AgAl3As2Se2 (P-4m2), self-trapped hole
functional: r2SCAN
remark: no self-trapped carrier was found
polaron stabilization energy: 0.00 eV

Ta2N (P-31m), dilute Se solute
functional: r2SCAN
remark: it replaces Ta; with a chemical potential of -0.39 eV for the replaced atom
enthalpy of dissolution of the solute from its elemental form: 2.80 eV

DyNbO4 (I41/a), N on O's site
functional: HSE06
remark: further charges may be stable; 4f levels left out
(2+/3+) triple donor level above the valence band: 1.83 eV
(2+/3+) triple donor level below the conduction band: 3.62 eV
(+/2+) double donor level above the valence band: 1.86 eV
(+/2+) double donor level below the conduction band: 3.59 eV
(−/+) transition level above the valence band: 1.99 eV
(−/+) transition level below the conduction band: 3.47 eV

(01-12) Ni3Pd2 surface (R-3m), Pd-terminated, with Ni beneath
functional: r2SCAN
outward shift δz of outer Pd atoms with respect to mid-slab: 0.09 angstrom

BiMgVO5 (P21/c), (010) surface, ending in O over O, from the bulk band edges
functional: HSE06
ionization potential (IP): 8.68 eV

ordered MgSn0.5Ge0.5P2 (I-4), V_Ge, growth conditions most conducive to defect formation
functional: r2SCAN with HSE06 band edges
ΔEf(q = +3) with the Fermi energy at the VBM: 1.30 eV
ΔEf(q = +2) with the Fermi energy at the VBM: 0.96 eV
ΔEf(q = +1) with the Fermi energy at the VBM: 1.40 eV
ΔEf(q = 0) with the Fermi energy at the VBM: 1.94 eV
ΔEf(q = -1) with the Fermi energy at the VBM: 3.95 eV
ΔEf(q = -2) with the Fermi energy at the VBM: 5.53 eV

(001) YTiAs surface (P4/nmm), Y-terminated, with As beneath
functional: r2SCAN
outward shift δz of outer Y atoms with respect to mid-slab: -0.13 angstrom

C (Fd-3m), Al on C's site next to interstitial C
functional: HSE06
total magnetic moment in charge state 0: 1 Bohr magnetons
total magnetic moment in charge state -2: 1 Bohr magnetons